[r2SCAN] monoclinic Ni2Co3 [C2/m]: avg. NN distance at the Co site (12 neighbors) = 2.468 Å